K2Sc2PaSe6 (C2/m, no. 12) by HSE06 hybrid DFT → calculated E_gap 1.8 eV
Cs3Mn2InBr9 (P-3m1, no. 164) by r²SCAN+U+rVV10 → calculated E_gap 0.0 eV
Sc2PtAuGa4 (Amm2, no. 38) by r2SCAN meta-GGA → calculated E_gap 0.0 eV
Ca3BiTe (Cmce) by HSE06 hybrid DFT → calculated E_gap 0.6 eV
orthorhombic Sr2Si (Pnma, no. 62) by GW (G0W0@r²SCAN) → calculated E_gap 0.9 eV
Sc4NiPt3 (Pmmm) by r2SCAN meta-GGA → calculated E_gap 0.0 eV
Na2HgMnI6 (R3, no. 146) by HSE06 hybrid DFT → calculated E_gap 2.6 eV
Sc5ZrRu6 (Immm, no. 71) by r2SCAN meta-GGA → calculated E_gap 0.0 eV
Na3Sr2NpO6 (C2/m, no. 12) by HSE06 hybrid DFT → calculated E_gap 3.1 eV
La2MgNi4Ga3 (P-4m2, no. 115) by r2SCAN meta-GGA → calculated E_gap 0.0 eV
Ca2Sb (I4/mmm) by HSE06 hybrid DFT → calculated E_gap 0.4 eV
VAlGe (P4/nmm) by r2SCAN meta-GGA → calculated E_gap 0.0 eV
RbCaLaCl6 (P-31c, no. 163) by HSE06 hybrid DFT → calculated E_gap 6.8 eV
Zr2Ni2Si3 (Cmcm, no. 63) by HSE06 hybrid DFT → calculated E_gap 0.0 eV
LiTl2PSe4 (I-4, no. 82) by HSE06 hybrid DFT → calculated E_gap 2.2 eV
Zr5Si4 (P41212) by r2SCAN meta-GGA → calculated E_gap 0.0 eV